First-principles data

amorphous Ge25As9Se66 was studied in r²SCAN+rVV10 (remark: a learned potential made the glass), where its density (d) equals 4.214 g/cm^3, its Young's modulus (Y) equals 15.2 GPa, its average number of nearest neighbors per atom equals 2.59, its bond length (mean) equals 2.389 Å and its formation energy equals -0.160 eV/atom.
Within r²SCAN, a-Hf–La–Al–O–N (27.7 at.% Hf, 9.1 at.% La, 2.8 at.% Al, 34.4 at.% O and 26 at.% N) (remark: a learned potential made the glass) is found to have an εs of 23.0.
a-In–Hf–Al–O (21.7 at.% In, 9.5 at.% Hf, 6.9 at.% Al and 61.9 at.% O) was studied in r²SCAN with HSE06's shift (remark: a learned potential made the glass), where its index of refraction (n) for 633 nm light equals 2.002.
Within r²SCAN+rVV10, a-SiC:H (36 at.% Si, 52 at.% C and 12 at.% H, ρ = 2.365 g/cm³) (remark: a learned potential made the glass) is found to have a Young's modulus (Y) of 202 GPa, a bond length (mean) of 1.864 Å, a formation energy of 0.260 eV/atom and a hydrostatic pressure P of -5.9 GPa.